Simulation summary

LaAg3Ca2 [P4/mmm], fixed Ca2Mg3La cell by GGA-PBEsol => DOS near EF (about ±0.2 eV) 0.806 states/eV per atom, unscreened plasma energy averaged over polarisation directions 4.093 eV, Drude ħω_p (ab-plane component) 4.159 eV, c-axis Drude plasma frequency 3.958 eV, (ρλ)_avg over directions 15.54 10⁻¹⁶ Ω m², resistivity–mean free path product in the basal plane 14.99 10⁻¹⁶ Ω m²
CdCu4Sc [F-43m] by PET-MAD-S 1.6 (machine-learned potential) => mean atomic volume 14.2 Å^3/atom
AlCuAg [Fmmm] by HSE => calculated bandgap 0.00 eV
Rh6MoSi [P4/mmm] by r2SCAN+SOC => calculated bandgap 0.00 eV